First-principles data

Within r2SCAN+rVV10 with HSE06 band edges, V(Sb) in chalcopyrite-type zinc tin antimonide (in the growth that favours it most) is found to have a formation energy for EF in the middle of the band gap of 1.40 eV. Within r2SCAN+rVV10 with HSE06 band edges, Se(Br) in tungsten oxytetrabromide (WOBr4) [I4, #79] (in equilibrium with the phases into which the crystal would decompose) (remark: further charges may be stable) is found to have a formation energy for EF in the middle of the band gap of 1.23 eV. N(i)–B(Al) in wurtzite aluminum nitride [P63mc, #186] was studied in DFT (r2SCAN) (remark: the host may rearrange around B_Al–N_i(-3); B_Al–N_i(-3) may not be converged), where its metastable trap level Et − Ev (2-/3-) equals 3.76 eV. Within PBE0, O(N) in β-silicon nitride (remark: the host may rearrange around O_N(-1)) is found to have a trap level Et − Ev (+/-) of 4.34 eV. N(O) in Sr-hardystonite (strontium zinc silicate) (site 2c at 0 0.5 0.84) was studied in r2SCAN with HSE06 band edges (remark: further charges may be stable), where its number of unpaired electrons in the 0 charge state equals 1 and its number of unpaired electrons in the -1 charge state equals 0.00. F vacancy in BaZnAsF [P4/nmm] (in the growth that favours it most) was studied in r2SCAN with HSE06 band edges, where its formation energy at the VBM for charge state +1 equals -0.31 eV and its formation energy at the VBM for charge state 0 equals 0.69 eV. Within DFT (r2SCAN), the (111) surface of Hg2GeO4 [Fddd] (ending in Hg over O) is found to have a change in distance of the outermost Hg atoms from the slab midplane on relaxation of -0.71 Å. The (0001) surface of SrZr4(AsO4)6 [R-3] (ending in Zr over 3 O and 3 O, from the bulk band edges) was studied in DFT (r2SCAN), where its electron affinity (EA) equals 2.82 eV. Within r2SCAN with HSE06 band edges, F on O's site in Sr3Ta6Si4O26 [P-62m] (site 3f at 0.78 0 0, in the growth that favours it most) (remark: further charges may be stable) is found to have a formation energy at the VBM for charge state +1 of -4.03 eV and a formation energy at the VBM for charge state 0 of 0.61 eV. Within DFT (r2SCAN), neutral V(Zn) in barium zinc niobate (Ba3ZnNb2O9) [P-3m1, #164] (Zn-rich) is found to have an energy of formation of 6.50 eV. Within hybrid DFT (HSE06), F(Te) in AlCdAgTe3 [Cm, #8] (site 2a at 0.5 0 0.26) is found to have a trap level Et − Ev (+/-) of 1.10 eV and a trap depth Ec − Et (+/-) of 0.23 eV. Within DFT (r2SCAN), a randomly mixed alloy of InLaO3 [Ia-3, #206] (remark: The cell didn't keep the structure that is given, since its atoms moved up to 0.9 Å from their sites, so its values are those of a distorted form) is found to have a volume of 15.6 Å³ per atom.